{"compound": "the gas-phase dissociation Rh(MeCp)(CO)2 → Rh(CO)2 + MeCp", "method": "PBE0-D3(BJ)//ωB97X-D3(BJ)", "remark": "not checked against measurements", "bond dissociation energy at 0 K [eV]": 3.64}